Calculated properties

CaCo2Sb2 (I4/mmm) by PBEsol+DMFT -> largest lasting moment of a d shell in the paramagnet 0.468 μB, largest instantaneous moment of a d shell 1.411 μB, mass enhancement of the quasiparticles 1.837